{"formula": "amorphous In-Zn-O with In:Zn = 1:5", "case": "O atom (neighbours Zn at 1.90 Å (which has 3 O), Zn at 1.94 Å (4 O), Zn at 1.98 Å (4 O), Zn at 2.03 Å (4 O); 3.02 Å from the defect) at an O vacancy (charge 0; the missing O was bonded to 1 In and 3 Zn; nearest metals In at 2.1 Å, Zn at 2.2 Å, Zn at 2.5 Å, Zn at 2.7 Å and Zn at 3.1 Å)", "xc": "HSE06 ΔSCF on r²SCAN geometries", "remark": "not checked against measurements; a learned potential made the glass; it may ionize in a larger cell", "O 1s binding energy relative to the average for oxygen in the defect-free film [eV]": 0.43}
{"formula": "first intermediate in the aqueous cleavage of the Si-N bond of Si(NH2)F2-NHSiH3 (a cluster model of silicon nitride) by HF with HCl", "case": "3 further explicit waters, etchant at 1 mol/L, its parts already together, associative path; at this point: adduct", "xc": "B3LYP-D4/C-PCM", "Si(central)–N(leaving) bond length [Å]": 1.702}
{"formula": "hafnium silicate (HfSiO4)", "sg": "I41/amd, tetragonal", "case": "aluminum–phosphorus defect pair (AlSi–PSi), charge +1, spin 1/2, about Cs symmetry, nucleus: O with 1 Al at 1.81 Å and 2 Hf at 2.20 to 2.33 Å, with the most spin", "xc": "r²SCAN on HSE06 geometries", "remark": "in a test radical the isotropic part was over 25% off the all-electron value", "isotropic part of the ¹⁷O hyperfine tensor [MHz]": -81.8, "¹⁷O anisotropic HFCC A_aniso (A∥ = A_iso + 2A_aniso) [MHz]": -103}
{"formula": "cobalt (Co)", "sg": "Fm-3m, cubic", "case": "vacancy-trapped sulfur, ferromagnetic state, S–Co coordination number 12", "xc": "RPBE", "remark": "it has a very soft mode at the vacancy, so its vibrations are rough", "lowest of the three local vibrational mode energies of S (host atoms fixed) [meV]": 5, "second-lowest of the three local vibrational mode energies of S (host atoms fixed) [meV]": 5, "energy of the highest of the three local vibrational modes of S in a frozen host lattice [meV]": 5}
{"formula": "amorphous Ga-Zn-O with Ga:Zn = 1:1", "case": "Zn atom (bonded to 4 O at 1.89 to 2.07 Å), quenched structure 6, no defects", "xc": "HSE06 on r²SCAN geometries", "remark": "such values missed their lab check; a learned potential made the glass", "⁶⁷Zn quadrupolar coupling constant C_Q [MHz]": -24.3}
{"formula": "Ti2AlN", "sg": "P63/mmc, hexagonal", "case": "Cl(i) diffusion, 1 bar Cl2 atmosphere, fastest transport direction, lying in the (001) plane, ideal dilute solution assumed, compound formation excluded", "xc": "RPBE + harmonic transition-state theory on rescaled r²SCAN geometries and vibrations", "remark": "not checked against measurements; one saddle of the network is mostly a move of host atoms, with an assumed prefactor", "log10 permeability in atoms/(m·s) at 100 °C": -32.7, "log10 permeability in atoms/(m·s) at 400 °C": -10.4, "log10 permeability in atoms/(m·s) at 800 °C": 0.0}
{"formula": "the reaction Sc(acac)3* → Sc(CH3C(O)CHC(CH2)O)(acac)2* + H* on Al/Sc-terminated Al3Sc(111) precovered with 6.9 H per nm²", "case": "2.03 nm² cell, acac: acetylacetonate", "xc": "RPBE//rev-vdW-DF2", "remark": "the search may have missed a lower arrangement of the layer; any barrier to entering the layer is left out", "TS energy vs. gas-phase reactant [eV]": 2.97}
{"formula": "gas-phase dissociative ionization e⁻ + SnCl(NMe2)2 → SnCl(NMe2) + NMe2⁺ (rearranged) + 2 e⁻", "xc": "ωB97M-V//ωB97X-D3(BJ)", "remark": "not checked against measurements", "thermochemical threshold Eth(0 K) [eV]": 6.40}
{"formula": "alpha-alumina", "sg": "R-3c, rhombohedral", "case": "silicon on the aluminum site (SiAl), net magnetization 1 μB (q = 0), 0 μB (q = -1), metastable geometry for q = 0", "xc": "r²SCAN + one-dimensional multiphonon theory with HSE06 coupling", "remark": "it has rearranged away from the named sites; one charge is never the lowest (negative U); near or past the s-wave limit, so it only shows fast capture; such values missed their lab check badly, and real capture can be far faster", "direct multiphonon electron capture cross-section at 300 K, charge state 0 [cm²]": 1.2e-13}
{"formula": "indium phosphide (InP)", "case": "arsenic on the indium site (AsIn), charge +1, spin 1/2, about Td symmetry, nucleus: In with 4 P at 2.55 to 2.56 Å, 4.93 Å from the atom with the most spin, mean of 6 alike", "xc": "HSE06", "spin density integrated over the atom's Voronoi cell [electrons]": 0.000}
{"formula": "bare tetragonal SrTiO3(001), SrO-ended", "case": "ordered monolayer of the sulfonic acid C18H38O3S (R-SO3H → RSO3* + H*, R = octadecyl, H* on a surface anion), molecular coverage 2.2 nm⁻², 2 per periodic cell", "xc": "optB88-vdW on rev-vdW-DF2 geometries", "remark": "this kind of calculation missed its lab check; such changes were mostly too negative", "change in work function after coating, taken as the vacuum-level step with band bending neglected [eV]": 1.64}
{"formula": "Os", "sg": "P63/mmc", "case": "dissolved Nb", "xc": "optB86b-vdW on r²SCAN geometries", "remark": "the same calculation in r2SCAN missed its lab check on differences between solutes", "activation energy for vacancy-mediated diffusion at equilibrium, referenced to the most stable site [eV]": 6.22}
{"formula": "α-Ti", "sg": "P63/mmc", "case": "Cr migration by the vacancy mechanism, path: the lowest for long-range travel within one plane, on Ti's site, paired with a vacancy of Ti", "xc": "PBEsol", "migration barrier [eV]": 0.51}
{"formula": "GaN(10-10) with one OH on each top Ga and one H on each top N, after adsorption of 6.1 HCl per nm²", "case": "0.99 nm² slab cell", "xc": "r²SCAN+rVV10", "remark": "a rebuilt layer, which a real surface needn't reach", "mean Bader charge before the modification, lifted surface O bonded to 1 H of the added atoms [e]": -1.26, "final mean Bader charge on lifted surface O with 1 bonds to added H [e]": -1.23}
{"formula": "perovskite phase of KNbO3", "case": "(110)-oriented film under 0% biaxial strain, space group R3m, pseudocubic setting with a ≤ b", "xc": "PBEsol on r²SCAN+rVV10 geometries", "remark": "not checked against measurements; one mode may be slightly unstable", "average BEC of O along a [e]": -3.03, "mean oxygen dynamical effective charge along the b axis [e]": -3.03, "mean oxygen Born dynamical charge along c [e]": -3.04}
{"formula": "interstitial O near the interface of Al2O3 on Ge(001)", "case": "0.6 Å into the Ge from interface 2, the lower (001) face of Ge against Al2O3, bonded to 2 Ge at charge 0, bonded to 1 Al + 2 Ge at charge -2", "xc": "TASK", "remark": "one site in one model; shallow levels aren't counted", "charge state of lowest formation energy with EF at the germanium valence band edge [e]": 0.00, "q(EF = EC), Ge [e]": -2}